First-principles data

Crystal; Symmetry; Method; Remark; Result
hexagonal Ca2Rh12Si7; P-6; r²SCAN; -; "unscreened plasma energy of the conduction electrons 2.00 eV; lowest principal unscreened plasma frequency 1.79 eV; lowest plasmon energy 18.72 eV; plasmonic quality factor −ε_1/ε_2 at 633 nm 0.05; fraction of incident sunlight absorbed by an opaque specimen 41 %; visible transmittance T_vis at a film thickness of 10 nm 23 %"
LuBiO3; R-3; r²SCAN; -; formation energy per atom -2.50 eV per atom
cubic Sc2Rh6B; Fm-3m; r²SCAN; -; "shear modulus 101 GPa; modulus of elasticity in tension 261 GPa; Poisson coefficient 0.30; D_calc 9.44 g/cm^3; bulk modulus −V(∂P/∂V) 214 GPa; universal anisotropy 0.09"
tetragonal ScGeMoO6; P4_2nm; r²SCAN+U; -; "pressure derivative of the band gap 2.4 meV/GPa; theoretical band gap volume deformation potential -0.57 eV; theoretical hydrostatic deformation potential of the lowest direct gap (dE/d ln V) -0.52 eV; logarithmic volume derivative of the magnetic moment 0.46; bulk modulus −V(∂P/∂V) 232 GPa"
tetragonal SrIrCuGe2; I-4m2; r²SCAN; -; "colour parameter L* 63; CIELAB red-green coordinate a* 5; CIELAB b* (+ yellow, − blue) -12; chroma in the CIE L*a*b* colour space 13"
tetragonal HfPd5As; P4/mmm; r²SCAN; -; "hafnium 5d occupation number per atom 2.7; band center ε_5d − E_F of occupied Hf states -3.74 eV; palladium 4d occupation number per atom 9.2; band center ε_4d − E_F of occupied Pd states -3.74 eV; arsenic 4s occupation number per atom 1.6; band center ε_4s − E_F of occupied As states -12.24 eV"
monoclinic RbLiPbBr4; P2_1/m; r²SCAN+rVV10; -; theoretical energy band gap 3.79 eV
rhombohedral FeCo3Sb12; R-3; r²SCAN; -; "average Bader volume per Fe atom 13.5 Å^3; average Bader volume per Co atom 13.7 Å^3; average Bader volume per Sb atom 26.6 Å^3"
monoclinic Li2BaGeSe3S; Cm; r²SCAN+rVV10; -; electron band mass 0.42 m_0
Y4PtCu3; Pmm2; r²SCAN; -; "C_abs/V of a small sphere in water (400–700 nm) 27 μm²/μm³; C_abs/V of a small sphere in water (700–1350 nm) 5.6 μm²/μm³"
VMo6; R-3m; r²SCAN; metallic, and in good metals electrons carry most of the heat; "electronic thermal conductivity LσT at 300 K (Wiedemann–Franz) 120 W/(m K); bulk/shear modulus ratio 2.23; P-wave velocity V_P 6.57 km s⁻¹; shear-wave speed c_s 3.48 km s⁻¹; mean sound speed 3.89 km s⁻¹; θ_Debye 467 K; κ_ph,min 1.2 W/(m K)"
orthorhombic Cs2CuP; Cmcm; HSE; -; theoretical energy band gap 1.58 eV